First-principles data

formula, space group, functional, "electrons per atom (filled shells, Nb 4d)", "band centre from the valence band top (filled shells, Nb 4d) [eV]", "electrons per atom (filled shells, O 2p)", "band centre from the valence band top (filled shells, O 2p) [eV]", "electrons per atom (filled shells, F 2p)", "band centre from the valence band top (filled shells, F 2p) [eV]"
NbO2F, Cc, DFT-r2SCAN, 2.4, -3.52, 4.8, -2.01, 5.6, -3.57